First-principles data

Crystal, Space group, Functional, Remark, Mixing energy relative to CoPdSi and RuPdSi in the P4/nmm structure [meV/atom]
tetragonal Co3RuPd4Si4, "I-42m, #121", DFT (r2SCAN), doubtful: the cell and its end members may not have kept one structure, -10.59